Calculated properties

| formula | symmetry | system | functional | remark | log10 of the vacancies per host atom needed to trap half of the He (100 °C) | log10 of the vacancies per host atom needed to trap half of the He (400 °C) | log10 of the vacancies per host atom needed to trap half of the He (800 °C) |
|---|---|---|---|---|---|---|---|
| HfN | Fm-3m | He trapped at a vacancy of Hf | RPBE on rescaled r2SCAN geometries | not checked against measurements | -48.7 | -27.2 | -17.2 |
| CoAl | Pm-3m | He trapped at a vacancy of Al | r2SCAN+rVV10 on rescaled r2SCAN geometries | not checked against measurements; run without spin, though r2SCAN would give the crystal moments | -52.1 | -28.8 | -18.0 |